According to DFT (r2SCAN), monoclinic Y6ZnSe5 (C2/m, monoclinic) (remark: metallic, and in good metals electrons carry most of the heat) has a bulk/shear modulus ratio of 1.61, a longitudinal sound velocity vL of 4.87 km s⁻¹, a transverse sound velocity of 2.84 km s⁻¹, an average speed of sound of 3.15 km s⁻¹, a TD of 324 K and a κph,min of 0.70 W m-1 K-1.
At the r²SCAN+rVV10 level, monoclinic K2ReBr4Cl2 (C2/m, monoclinic) shows an energy above the convex hull of 1 meV per atom, a cohesive energy (E_coh) of 3.37 eV per atom, a D_calc of 4.22 g/cm3 and a DFT+SOC formation energy of -1.320 eV per atom.
At the r²SCAN+rVV10 shifted to the HSE06 gap level, monoclinic CsLaCuCl6 (C2, monoclinic) shows a zero-frequency electronic refractive index of 1.69, an electronic contribution to the dielectric constant of 2.84, a real refractive index (589 nm) of 1.72, a long-wavelength birefringence of 0.110, a Δn at 589 nm of 0.130 and an Abbe number (νd) of 24.
At the DFT (r2SCAN) level, rhombohedral Hf2GaC (R-3m, rhombohedral) shows a minimum hafnium–carbon bond distance d_min of 2.27 Å and a minimum hafnium–gallium bond distance d_min of 2.91 Å.
At the hybrid DFT (HSE06) level, monoclinic CdGeO3 (C2/c, monoclinic) shows a calculated smallest direct band-gap energy Eg,dir of 3.43 eV and a calculated Eg^SOC of 3.26 eV.
At the DFT (r2SCAN) level, orthorhombic BaAu2Zn5 (Immm, orthorhombic) shows a real part of the dielectric constant at a wavelength of 633 nm of -16 and an ε2 at 633 nm of 23.
At the DFT (r2SCAN) level, tetragonal HfPd2Cu (I4/mmm, tetragonal) shows a N(EF) including spin-orbit coupling of 0.37 per eV per atom.
At the r²SCAN+rVV10 level, Sr2CdAs2 (Cmc21) shows a hole effective mass along a of 0.22 m0, a hole mass along the b-axis of 0.80 m0 and a hole effective mass along [001] of 1.4 m0.
According to DFT (r2SCAN), Ti3Ga7 (C2/m) has an interband part of Im ε(ω) at a photon energy of 0.5 eV of 40, an interband part of Im ε(ω) at a photon energy of 0.75 eV of 45, an interband part of Im ε(ω) at a photon energy of 1 eV of 36, an interband part of Im ε(ω) at a photon energy of 1.25 eV of 30, an interband part of Im ε(ω) at a photon energy of 1.5 eV of 28 and an interband part of Im ε(ω) at a photon energy of 2 eV of 25.
According to r²SCAN+rVV10, Ba2GaSb2 (Ibam) has a minimum gallium–antimony bond distance d_min of 2.84 Å and a minimum barium–gallium bond distance d_min of 3.39 Å.
At the DFT (r2SCAN) level, TcO(SO4) (C2/c) shows a magnetization M of 0.00 μ_B/atom.
At the DFT (r2SCAN) level, orthorhombic Ir3Au2In8 (Cmmm, orthorhombic) shows a per-atom electron population of the occupied In(5p) states of 2.0 and an EF-referenced center of mass of the occupied In 5p partial DOS of -3.84 eV.
According to r²SCAN+rVV10, triclinic NaPuH2Br8 (P-1, triclinic) has an energy separation to the next valence band of the same spin of 0.00 eV.
According to DFT (r2SCAN), orthorhombic Ca2RhIrGa (Imm2, orthorhombic) has a minimum iridium–gallium bond distance d_min of 2.51 Å, a minimum rhodium–gallium bond distance d_min of 2.53 Å and a minimum calcium–rhodium bond distance d_min of 3.00 Å.
At the r²SCAN+rVV10 level, trigonal Pb2Fe(CN)6 (P-3, trigonal) shows an effective mass of holes in the a–b plane of 7.3 m0 and a hole effective mass along [001] of 3.5 m0.
At the DFT (r2SCAN) level, triclinic PdSn(BO3)2 (P-1, triclinic) shows a volume of 10.5 Å^3/atom.